Calculated properties

N$_{2}$H$_{4}$ on substrate-free graphene, coverage 0.77 per nm², intact by r2SCAN+rVV10 → nearest nonbonded approach of adsorbate H to surface C 2.73 angstrom, largest Δd(N-H) on adsorption 0.002 angstrom, largest Δd(N-N) on adsorption 0.000 angstrom